Computed values

At the HSE level, a-In-Nb-O (In:Nb = 5:1) containing an H_i defect (remark: a learned potential made the glass; not checked against measurements; leaves out levels buried in the valence band; some of its traps are shallow in r2SCAN, and may ionise in a larger cell) shows a σ over sites of the occupied KS defect-level energy (q = -1, OH beside two trapped electrons) of 0.30 eV.